Calculated properties

compound  system  method  remark  ionisation energy (vertical) [eV]  adiabatic ionisation potential (AIP) [eV]  vertical electron affinity (VEA) [eV]  electron affinity (adiabatic) [eV]
gaseous Ni(OAc)2  name: bis(acetato)nickel  r2SCAN-D4//ωB97X-D3(BJ)  not checked against measurements; a ground state's spin is unsure  9.31  8.24  0.66  1.41